DFT results

PET-MAD-S 1.6 (machine-learned potential) run on TiPtSi [F-43m], (110) facet, 6.3-Å-thick slab finished: surface formation energy = 2.20 J/m2
PBE run on cementite-type Pd3P, (010) facet, 3.7-Å-thick slab (remark: doubtful: it includes the strain energy of another functional's geometry) finished: surface formation energy = 1.20 J/m2
PBEsol run on ScInN2 [Pmmn], (010) facet, 4.6-Å-thick slab finished: surface formation energy = 1.03 J/m2
RPBE run on zircon-type ZrSiO4, (110) facet, 4.7-Å-thick slab (remark: doubtful: it includes the strain energy of another functional's geometry) finished: surface formation energy = 1.00 J/m2
PET-OMAD-S (machine-learned potential) run on rhombohedral Sb [R-3m], (0001) surface, 3.7 Å film finished: surface formation energy = 0.22 J/m2
PBEsol run on Sc3In2N5 [I4/mmm], (110) surface, 9.1 Å film finished: surface formation energy = 1.08 J/m2
PBEsol run on TiWGe2Si2 [C2], (100) facet, 4.2-Å-thick slab finished: surface formation energy = 1.61 J/m2
rigid-ion Morse (force field) run on SrZrO3 (strontium zirconate) [Pnma], (100) facet, 8.7-Å-thick slab finished: surface formation energy = 1.87 J/m2
EAM (force field) run on Ti2AgCu [P4mm], (110) facet, 6.7-Å-thick slab finished: surface formation energy = 1.31 J/m2
PBE+D3(BJ) run on Mg2SSe [P3m1], (11-20) facet, 8.3-Å-thick slab (remark: doubtful: it includes the strain energy of another functional's geometry) finished: surface formation energy = 0.70 J/m2
PBEsol run on AlGa2As3 [Cmc21], (010) facet, 6.9-Å-thick slab finished: surface formation energy = 0.62 J/m2
PET-MAD-S 1.6 (machine-learned potential) run on Ta2V3Si [P63/mmc], (10-10) facet, 8.6-Å-thick slab finished: surface formation energy = 2.96 J/m2
PBEsol run on Li3AuS2 [Ibam], (010) facet, 16.9-Å-thick slab finished: surface formation energy = 0.57 J/m2
PET-OMAD-S (machine-learned potential) run on In [Fm-3m], (001) surface, 9.5 Å film finished: surface formation energy = 0.45 J/m2 [observed: In (phase not stated): mean surface energy = 0.674 J/m² (high temperature, printed temperature unit doubtful)]
PBE+D3(BJ) run on LiAgF4 [P21/c], (001) facet, 8.1-Å-thick slab (remark: doubtful: it includes the strain energy of another functional's geometry) finished: surface formation energy = 0.35 J/m2
SevenNet-0 (machine-learned potential) run on CuSe (copper(II) selenide) [P63/mmc], (10-10) facet, 10.1-Å-thick slab finished: surface formation energy = 0.28 J/m2